Computed values

cyclo[C(CCH)CHCH(O)CHCH]* + * → cyclo[C(CC)CHCH(O)CHCH]* + H* over Ru(10-11); RPBE//rev-vdW-DF2; activation barrier relative to the adsorbed reactant: 0.82 eV
CNH* → NH* + C* on Mo(321); RPBE//rev-vdW-DF2; activation barrier relative to the adsorbed reactant: 0.88 eV
OSiO(ads) → SiO(ads) + O(ads) on the Rh(211) surface; optB88-vdW//rev-vdW-DF2 (remark: the same calculation in rev-vdW-DF2 missed its lab check); activation barrier relative to the adsorbed reactant: 1.45 eV